At the MACE-MPA-0 (machine-learned potential) level, hexagonal Cr-Fe compound CrFe₃ (P6₃/mmc, no. 194) (remark: without LO-TO splitting) shows a highest Γ-point phonon frequency of 153 cm⁻¹. According to HSE06 hybrid DFT, tetragonal sodium tantalum selenide (Na₃TaSe₄) (I4̄2m, no. 121) has an atomic volume of 32.6 A^3/atom. According to r2SCAN meta-GGA, tetragonal barium silver thallium selenide (BaAg₂TlSe₄) (I4̄2m, no. 121) has a density ρ of 6.518 g/cm^3, a mean NN distance of 2.751 Å, a lattice parameter along the a axis of 7.315 Å, a length of lattice vector c of 8.316 Å and a mean Tl-site bond distance (CN = 4) of 2.699 Å. At the PBEsol+SOC level, tetragonal Fe-Rh-Cu-Ga compound FeRh₄CuGa₂ (P4/mmm, no. 123) shows a mean density of states in a window of roughly ±0.2 eV centred on EF of 0.493 states/eV per atom, a maximum site-projected spin moment of 3.168 μB and a maximum on-site orbital magnetic moment (absolute value) of 0.068 μB. At the MS1 level, tetragonal uranium iron phosphide (UFe₂P₂) (P4/nmm, no. 129) (+1.5% equibiaxial strain in (001)) shows a net magnetization of 0.04 Bohr magnetons per atom. At the AM05 level, rhombohedral palladium telluride (Pd₃Te₈) (R3̄, no. 148) (uniaxial strain ∥ [0001]: +2.4%) shows a mean density of states in a window of roughly ±0.4 eV centred on EF of 0.530 states/eV per atom. According to SevenNet-l3i5 (machine-learned potential), trigonal Pb₃P₂Se₆ (P3̄, no. 147) (uniaxial strain ∥ [11̄00]: +1%) has an atomic volume of 29.7 A^3/atom. At the GGA-PBEsol level, monoclinic Mg₆O₅Se (C2/m, no. 12) shows an atomic volume of 11.2 A^3/atom.